Calculated properties

chromium silver phosphide (CrAg5P) (space group P4/mmm) by DFT-PBEsol (remark: not the ground state) → mass density 8.616 g cm⁻³, average distance from each atom to its closest neighbor 2.648 Å, unit cell dimension a 4.190 Å, lattice parameter c 6.832 Å, mean radius of the first coordination shell around the silver site 2.759 Å